Calculated properties

We ran r2SCAN ΔSCF on r2SCAN+rVV10 geometries on a surface Ir atom (bonded to 9 Ir, and to Ir of the adsorbate; level with the adsorbate-free surface's top heavy atom; one of 2 alike) beside intact adsorbed (1,3-cyclohexadiene)(methylcyclopentadienyl)iridium on pristine Ir(111) (θ = 0.98 nm⁻²) (remark: its lab check passed, but had no case like this; partly dissociated, with a bond stretched by over 18%) and found that its core-level Ir 4f7/2 binding energy (from the Fermi level, calibrated to one measured line) is 60.41 eV, its core-level Ir 4f7/2 binding-energy shift (relative to the substrate's own line) is -0.40 eV, its initial-state part of the Ir 4f7/2 shift (relative to the substrate's own line) is -0.41 eV and its final-state (screening) part of the Ir 4f7/2 shift (relative to the substrate's own line) is 0.01 eV.